Computed values

Crystal; System; Theory; Remark; Ir 4f7/2 binding energy (referenced to the Fermi level, calibrated to one measured line) [eV]; Ir 4f7/2 core-level shift with respect to the substrate line [eV]
bare Ir(111) surface; "surface Ir atom (bonded to 9 Ir, and to C of the adsorbate; 0.1 Å above the adsorbate-free surface's top heavy atom) beside the adsorbed product of the step Me* → CH2* + H* (earlier: Me is adsorbed alone), surface concentration Γ = 0.98 nm⁻²"; PBEsol ΔSCF on r²SCAN+rVV10 geometries; the product may have lower forms; 60.56; -0.24